Calculated properties

| Formula | Case | Method | Remark | Minimum bond distance r_min(Ni–Ni) [Å] | Ni-Ni bond length (max) [Å] | Shortest Ni(surface)–C(adsorbate) bond length [Å] | Maximum bond length r_max(Ni–C_ads) [Å] | d(Ni–Mo_ads) [Å] |
|---|---|---|---|---|---|---|---|---|
| bare Ni(111) | surface Ni atom (bonded to 9 Ni, and to 2 C and Mo of the adsorbate; 0.1 Å above the adsorbate-free surface's top heavy atom) beside reacted Mo(CO)6 (split into C5MoO5 (on Ni) and CO (on Ni)), coverage 1.20 per nm² | r2SCAN+rVV10 | other products may be lower | 2.42 | 2.58 | 2.08 | 2.38 | 2.60 |